First-principles data

With r²SCAN on HSE06 geometries, we obtain for Re_Si in α-quartz SiO₂ [No. 154] (charge +1, spin 1, about C2 symmetry, nucleus: O with 2 Si at 1.60 to 1.62 Å, 3.99 Å from the atom with the most spin, mean of 2 alike) (remark: in a test radical the isotropic part was over 25% off the all-electron value) an isotropic part of the ¹⁷O hyperfine tensor of -0.51 MHz and a uniaxial hyperfine constant b of the oxygen-17 nucleus (A∥ = a + 2b) of -0.36 MHz.

Calculations on the reaction IrCp(CO)2(g) + 9/5 N2H4(g) → Ir(s) + 18/5 HCN(g) + 2 CO(g) + 3/2 H2(g) + 7/5 CH4(g) with ωB97M-V with measured sublimation enthalpies (remark: this method missed its lab check) yield a heat of reaction at 298 K (ΔH) of 1.82 eV.

With r²SCAN on r²SCAN+rVV10 geometries, we obtain for intact adsorbed AlEt3 on β-Si₃N₄ (0001) surface holding 6.0 F atoms and 6.0 NH species per nm² (coverage = 0.67/nm2) (remark: at best metastable, as a reacted form is lower) a vacuum level with the adsorbate relative to that of the adsorbate-free surface of 0.27 eV.

With rev-vdW-DF2//r²SCAN+rVV10, we obtain for the reaction Ga* + PMe3(g) → Ga(PMe3)* at a top Ga atom (originally bonded to 5 F) on amorphous GaF3 (1.39 nm² cell) (remark: not checked against measurements; a state may be metastable; one site of one small amorphous model) a reaction energy of the ligand's uptake of -1.77 eV.

With r²SCAN+rVV10, we obtain for a surface Hf atom (bonded to 7 O and H; 2.0 Å below the adsorbate-free surface's top heavy atom) beside intact adsorbed SiH3(NEt2) on OH-terminated m-HfO₂(-111) (terminal OH: 2.3 nm⁻², bridging OH: 2.3 nm⁻²) (coverage = 0.76/nm2) a shortest Hf–O bond length of 2.05 Å, a largest bond length d(Hf–O) of 2.25 Å and a Hf-H bond distance of 2.13 Å.

With DD-PBE0 on HSE06 geometries, we obtain for the Liᵢ–Mn_Ga pair in α-GaN (charge 0, spin 5/2, about Cs symmetry, nucleus: Mn with 4 N at 1.99 to 2.15 Å and 1 Li at 2.31 Å, part of the defect and with the most spin) a net spin within the atom's Voronoi cell of 4.485 electrons.

With DFT-r2SCAN, we obtain for interstitial H in amorphous In-Al-O with an In/Al atomic ratio of 2/1 (charge state q = +1, hydroxyl with r(O–Al) = 1.97 Å, r(O–In) = 2.25, 2.60 Å and r(H···O) = 2.4 Å to the next O) (remark: a learned potential made the glass; this method's wavenumbers just missed their lab check) a calculated harmonic O-H stretch frequency of 3664 cm-1, a R_O-H of 0.969 Å and a net Bader charge of H of 0.56 e.

Calculations on an In atom (neighbours O at 2.07, 2.11, 2.16 and 2.20 Å; H at 1.79 Å; nearest metal In at 3.36 Å; 1.79 Å from the defect) at interstitial H (charge -1; as H on metal; nearest metals In at 1.8 Å, In at 1.9 Å, In at 3.0 Å, In at 3.1 Å and In at 3.1 Å) in amorphous In-Ga oxide (In:Ga = 3:1) with DFT-r2SCAN (remark: not checked against measurements; a learned potential made the glass; usually not the lowest form at this charge; without the cell's charged background, about 0.2 eV higher per unit of positive charge; with the core hole its sign may differ) yield an initial-state indium 1s core-electron binding energy minus its mean value in the film without defects of 0.08 eV and an initial-state contribution to the In 1s binding energy shift, referenced to the same atom with no defect present of -0.18 eV.

Calculations on O interstitial near the o-HfO₂(100)/a-SiO₂ interface (5.6 Å into the orthorhombic HfO2 from interface 2, bonded to 3 Hf + 1 O at charge 0, bonded to 3 Hf at charge -2) with DFT-HSE06 (remark: one site in one model; a metastable level; this method missed its lab check) yield a (0/-1) charge transition level above the VBM of orthorhombic HfO₂ of 2.90 eV, an E_CBM(orthorhombic HfO₂) − ε(0/-1) of 3.13 eV, a thermodynamic charge-state transition energy (0/-1) measured from the valence band top of amorphous SiO₂ of 3.30 eV, a thermodynamic transition level (0/-1), energy below the conduction band minimum of amorphous SiO₂ of 4.17 eV, a (-1/-2) charge transition level above the VBM of orthorhombic HfO₂ of 1.83 eV and an E_CBM(orthorhombic HfO₂) − ε(-1/-2) of 4.20 eV.

With DD-PBE0 on HSE06 geometries, we obtain for the Na_Mg–Na_Mg pair in MgO [No. 225] (charge 0, spin 1, about D2h symmetry, nucleus: Mg with 6 O at 2.03 to 2.12 Å, 2.05 Å from the atom with the most spin, mean of 4 alike) (remark: HSE06, which gave the structure, may spread the hole too far) an e²qQ/h for ²⁵Mg of -2.56 MHz and a net spin within the atom's Voronoi cell of -0.004 electrons.

Calculations on Cd-substituted AlAs (F-43m, 3.12% Cd occupancy on the Al site, 6.8×10²⁰ cm⁻³) (periodically repeated neutral dopants, lattice constants fixed at the undoped r2SCAN values, no SOC) with DFT-r2SCAN (remark: not checked against measurements) yield a number of free holes per dopant atom of 1.

Calculations on the reaction of H₂O₂ with SiF₃–OSi(OH)₃ (model compound for SiO₂) in water that cleaves the Si–O linkage but not the reagent's O–O bond (explicit solvation by 3 further H2O, 1 mol dm⁻³ etchant, by an associative mechanism) with PBE0-D3(BJ)/SMD//B3LYP-D4 (remark: this method missed its lab check) yield a relative Gibbs energy of the pre-reactive complex (25 °C, separated reactants as zero) of 14.9 kJ mol⁻¹, a ΔG at 25 °C from the separated reactants to the first transition state (Si–O bond formation with hydrogen transfer) of 25.9 kJ mol⁻¹, a Gibbs free energy of the first intermediate (adduct) relative to the separated reactants at 25 °C of 20.8 kJ mol⁻¹, a Gibbs energy of the Si–O bond-forming transition state (TS2) at 25 °C measured from the reactants at infinite separation of 58.3 kJ mol⁻¹, a second-intermediate free energy referenced to the free reactants (adduct, 25 °C) of 45.6 kJ mol⁻¹ and a free energy of the H-transfer transition state TS3 relative to the isolated reactants at 25 °C of 53.2 kJ mol⁻¹.

Calculations on ZrN [No. 225] (pure shear stress on the (111) plane in the [1-10] direction) with DFT-r2SCAN yield a relative volume change at 1.4% shear strain of 0.0 %, a relative volume change at 3.5% shear strain of 0.1 %, a relative volume change at 7% shear strain of 0.3 %, a relative volume change at 10.5% shear strain of 0.8 %, a relative volume change at 14% shear strain of 1.4 % and a relative volume change at 17.5% shear strain of 2.2 %.

With rev-vdW-DF2, we obtain for an ordered monolayer of the amine C6H7N (R-NH2 → RNH2*, R = phenyl) on clean Pd(111) (2-molecule cell, 5.09 molecules/nm²) (remark: not checked against measurements; r2SCAN+rVV10's magnetism here may be an artefact) a bare-surface work function Φ_0 of 5.59 eV.

With DFT-r2SCAN, we obtain for the Si_In–Be_Ga pair in CuAu-type GaInAs₂ (In and Ga in alternate (001) planes (the real alloy is mostly random), charge 0, C1 symmetry, local vibrational mode: the 4th highest of 6) a harmonic vibrational frequency of 355 cm-1 and a wavenumber ν̃ in the harmonic approximation (Si-30 replacing Si-28 on the defect's Si site) of 346 cm-1.

With DFT-PBEsol, we obtain for the Au impurity on the (100) surface of Cu [No. 225] (stepped (9 -1 1) surface without reconstruction, 11.4 Å terraces, step edges parallel to [011] and decorated with Au adatoms 7.6 Å apart) (remark: converged only to about 0.04 eV) a ΔΦ relative to the clean surface of 0.04 eV.